Calculated properties

We ran DD-RSH-CAM on 2H-WTe<sub>2</sub> ([0001] axis strained uniaxially by -0.8%) and found that its computed band gap is 1.21 eV. Experimentally, WTe2 (1T') has a band gap of 0.06 eV (monolayer, film, epitaxial, approximate, spin-orbit gap, STS and ARPES). We ran hybrid DFT (HSE06) on monoclinic CsRbIn<sub>2</sub>I<sub>4</sub> [C2, #5] and found that its computed band gap is 2.87 eV. We ran vdW-DF-cx on trigonal TiZr<sub>2</sub>S<sub>3</sub>Se<sub>3</sub> [P3m1, #156] and found that its computed band gap is 0.20 eV. We ran hybrid DFT (HSE06) on rhombohedral In<sub>4</sub>GaP<sub>3</sub>As<sub>2</sub> [R3m, #160] ([11-20] axis strained uniaxially by +3%) and found that its computed band gap is 0.55 eV. We ran evGW@r2SCAN on monoclinic PtTeCl<sub>2</sub> [P2<sub>1</sub>/m, #11] and found that its computed band gap is 2.75 eV. We ran optB88-vdW on hexagonal Ti<sub>6</sub>CuSn<sub>2</sub> [P-62m, #189] and found that its computed band gap is 0.00 eV. When monoclinic K<sub>3</sub>NaS<sub>4</sub>O<sub>10</sub> [Pm, #6] is calculated with hybrid DFT (HSE06), the computed band gap is 4.62 eV. When tetragonal Cs<sub>2</sub>CdCl<sub>2</sub>Br<sub>2</sub> [I4/mmm, #139] is calculated with hybrid DFT (HSE06), the computed band gap is 4.02 eV.